First-principles data

Task: estimate the r²SCAN result for a Si dangling bond (backed by three Si, a model of the Pb1 centre) near the interface of SiO$_2$ on (001)-oriented Si (in the silicon, 0.7 Å away from interface 2) (remark: one site in one model; the same calculation in HSE06 failed its lab check).
Answer: thermodynamic transition level ε(0/-1) relative to the Si valence band maximum 0.69 eV